transition-state theory on optB88-vdW//r²SCAN+rVV10 run on methylated amorphous SiO2 (a model of SiOCH), with 2.8 Si-CH3 and 1.4 OH per nm², reaction C2H3O2* + N2H4 → AcOH + NHNH2* at a full inhibitor layer of acetic acid (bound by AcOH + OH* → C2H3O2* + H2O; 0.7 per nm²), 1.45 nm² cell, gas at 10 Pa (remark: r2SCAN+rVV10 missed its lab check on layers' densities and losses; a higher saddle may lie on the way; one patch of a glass that a learned potential made; the slab may have a lower form) finished: Arrhenius Ea of the reaction from the adsorbed state at 250 °C = 0.66 eV, log10[k(250 °C)/s⁻¹] for the adsorbed precursor state reacting = 6.2, log kb (base 10, backward reaction, s⁻¹) at 250 °C = 9.4, log10 of the reactive sticking probability at 250 °C = -6.5
transition-state theory on rev-vdW-DF2//r²SCAN+rVV10 run on clean Cu(100) surface, reaction Hf(NEtMe)4 → C12H31HfN4* + H* (by C-H scission; Hf(NEtMe)4 = tetrakis(ethylmethylamido)hafnium), 1.01 nm² cell, gas at 10 Pa (remark: this method missed its lab check on sticking probabilities; crowded by its periodic images) finished: Arrhenius Ea of the reaction from the adsorbed state at 250 °C = 0.84 eV, log10[k(250 °C)/s⁻¹] for the adsorbed precursor state reacting = 5.5, log kb (base 10, backward reaction, s⁻¹) at 250 °C = 6.7, log10 of the reactive sticking probability at 250 °C = -2.8
transition-state theory on r²SCAN+rVV10 run on clean TiN(100), tricarbonyl(trimethylenemethane)ruthenium adsorbed on a full inhibitor layer of dichlorodimethylsilane (bound by SiMe2Cl2 → SiC2H6Cl* + Cl*; 1.7 per nm²), 1.78 nm² cell (remark: not checked against measurements; its electronic state is in doubt; with estimated vibrations) finished: kB T² d ln k_des/dT for molecular desorption at 250 °C = 1.05 eV, log₁₀ of the Arrhenius prefactor for desorption of the intact molecule, in s⁻¹, at 250 °C = 17.5, log10 of the rate coefficient for molecular desorption in s⁻¹ at 150 °C = 4.9, log10 of the rate coefficient for molecular desorption in s⁻¹ at 250 °C = 7.4, log10 of the rate coefficient for molecular desorption in s⁻¹ at 350 °C = 9.0
rev-vdW-DF2//r²SCAN+rVV10 run on amorphous HfO2 with 6.7 F per nm², reaction [C2H6N]* + MoO2Cl2 → Cl* + [C2H6N]MoO2Cl at a full inhibitor layer of (dimethylamino)trimethylsilane (bound by SiMe3(NMe2) + F* → C2H6N* + SiC3H9F; 2.5 per nm²), less one molecule per cell,, 1.19 nm² cell (remark: not checked against measurements; one patch of a glass that a learned potential made; the slab has a lower form) finished: apparent activation energy relative to the separated reactants = 1.03 eV, activation barrier relative to the adsorbed state = 2.11 eV
r²SCAN+rVV10 run on bare W(110), reaction SiH2(NEt2)2 → SiH2(NEt2)* + NEt2* (SiH2(NEt2)2 = bis(diethylamino)silane) at a full inhibitor layer of aniline (bound by aniline → C6H6N* + ½ H2; 2.7 per nm²), 1.48 nm² cell (remark: the inhibitors move aside, over an unknown barrier) finished: partial charge of the reacting Si atom at the transition state from Bader analysis = 1.54 e, partial charge of the reacting N atom at the transition state from Bader analysis = -1.15 e
transition-state theory on rev-vdW-DF2//r²SCAN+rVV10 run on clean Ru(0001) surface, reaction [C5H6O2]H* + CoCp2 → [C5H6O2]Co(C5H5)* + CpH (CoCp2 = bis(cyclopentadienyl)cobalt) at a full inhibitor layer of acetylacetone (enol) (bound by Hacac → C5H7O2* + ½ H2; 2.5 per nm²), less one molecule per cell,, 1.57 nm² cell, gas at 10 Pa (remark: not checked against measurements; a structure isn't fully relaxed; from a constrained structure, not a true saddle; with estimated vibrations) finished: log10[k(250 °C)/s⁻¹] for the adsorbed precursor state reacting = -14.4
r²SCAN+rVV10 run on amorphous Al₂O₃ surface bearing 7.2 OH groups per nm², bis(acetylacetonato)dioxomolybdenum adsorbed, 2.22 nm² cell (remark: includes a surface proton's move; one patch of a glass that a learned potential made; the slab has a lower form) finished: shortest distance from the molecule's O to the surface's Al = 1.89 angstrom, shortest distance from the molecule's O to the surface's H = 2.28 angstrom, largest relative Mo–O bond length change (elongation) in the adsorbed molecule = 3 %, Bader net charge of the adsorbate = -0.01 e
transition-state theory on r²SCAN+rVV10 run on clean Mo(110) surface, (tert-butylimido)tris(dimethylamido)tantalum adsorbed on a full inhibitor layer of aniline (bound by aniline → C6H6N* + ½ H2; 2.6 per nm²), 1.54 nm² cell, gas at 10 Pa (remark: not checked against measurements; with estimated vibrations) finished: lg θeq for molecular adsorption at 250 °C, with no reactions considered = -7.7
optB88-vdW//r²SCAN+rVV10 run on 2×1-reconstructed Si(100) with both atoms of each dimer terminated by one Cl apiece, reaction Mo(PhEt)2 → Mo(PhEt)* + PhEt (Mo(PhEt)2 = bis(ethylbenzene)molybdenum), 1.18 nm² cell (remark: r2SCAN+rVV10 missed its lab check on barriers; a lower path may exist; a structure isn't fully relaxed; from a constrained structure, not a true saddle; its electronic state is in doubt) finished: apparent activation energy relative to the separated reactants = 0.72 eV
HSE06-D3(BJ)//r²SCAN+rVV10 run on model native oxide of W: a-WO₃, 4.1 OH nm⁻², reaction O-H* + MoCl5 → O-MoCl4* + HCl at a full inhibitor layer of 3-hexyne (bound by hexyne + H* → C6H11*; 2.7 per nm²), less one molecule per cell,, 1.46 nm² cell (remark: not checked against measurements; from a constrained structure, not a true saddle; one patch of a glass that a learned potential made; the products lie above the transition state) finished: apparent activation energy relative to the separated reactants = 0.02 eV, change in transition-state energy due to the inhibitor (inhibited − uninhibited, most favorable site on each) = 0.27 eV
optB88-vdW//r²SCAN+rVV10 run on model Ru native oxide: disordered RuO₂ overlayer on Ru(0001), 3.8 OH per nm², reaction O-H* + CoCp2 → O-Co(C5H5)* + CpH (CoCp2 = bis(cyclopentadienyl)cobalt), 1.57 nm² cell (remark: r2SCAN+rVV10 missed its lab check on barriers; its electronic state is in doubt; one patch of a glass that a learned potential made) finished: apparent activation energy relative to the separated reactants = -0.34 eV
r²SCAN+rVV10 run on amorphous Si3N4 with 4.3 NH2 and 4.3 NH per nm², reaction [C7H5O2]* + Hf(NMe2)4 → NMe2* + [C7H5O2]Hf(NMe2)3 (Hf(NMe2)4 = tetrakis(dimethylamido)hafnium) at a full inhibitor layer of benzoic acid (bound by PhCOOH + NH2* → C7H5O2* + NH3; 4.3 per nm²), less one molecule per cell,, 1.16 nm² cell (remark: not checked against measurements; from a constrained structure, not a true saddle; its edge-sharing tetrahedra may be unusually reactive; one patch of a glass that a learned potential made; the slab has a lower form) finished: apparent activation energy relative to the separated reactants = 3.57 eV, activation barrier relative to the adsorbed state = 4.29 eV
transition-state theory on rev-vdW-DF2//r²SCAN+rVV10 (no better than guessing on published processes) run on H-passivated Si(100)-2×1 surface (one H per dimer atom) relative to amorphous SiO₂ with 4.1 OH groups per nm², initial uptake of bis(tert-butylimido)bis(dimethylamido)molybdenum with no inhibitor, precursor at 10 Pa (remark: this method missed its lab check on sticking probabilities; first steps on ideal surfaces, not a film's selectivity; one patch of a glass that a learned potential made; the slab has a lower form; this approach missed its lab check on selectivity; uptake on H-terminated Si may be too high; uptake on SiO2 may be too high) finished: log10 uptake selectivity (rate on H-terminated Si over rate on SiO₂) at 250 °C = -5.9, log10 uptake selectivity (rate on H-terminated Si over rate on SiO₂) at 350 °C = -6.0
HSE06-D3(BJ)//r²SCAN+rVV10 run on amorphous MoO3 with 4.1 OH per nm² (a model of molybdenum's native oxide), reaction O-H* + Ru(EtCp)2 → O-Ru(EtCp)* + EtCpH (Ru(EtCp)2 = bis(ethylcyclopentadienyl)ruthenium) at a full inhibitor layer of pyridine (bound by pyridine → C5H4N* + H*; 2.0 per nm²), less one molecule per cell,, 1.46 nm² cell (remark: not checked against measurements; a structure isn't fully relaxed; from a constrained structure, not a true saddle; one patch of a glass that a learned potential made) finished: apparent activation energy relative to the separated reactants = 0.31 eV, activation barrier relative to the adsorbed state = 1.29 eV, change in transition-state energy due to the inhibitor (inhibited − uninhibited, most favorable site on each) = 0.46 eV
r²SCAN+rVV10 run on hydroxylated hexagonal La2O3(0001), with 10.0 OH per nm², reaction MoCl5 → MoCl4* + Cl* at a full inhibitor layer of aniline (bound by aniline + OH* → C6H6N* + H2O; 3.3 per nm²), less one molecule per cell,, 1.20 nm² cell (remark: not checked against measurements; a product has no bond to the surface, and might desorb; a surface atom is drawn up, over an unknown barrier; other bonds change too; the slab has a lower form; the surface has many forms, and lower ones may exist) finished: reaction energy from the separated reactants to the adsorbed products = -3.61 eV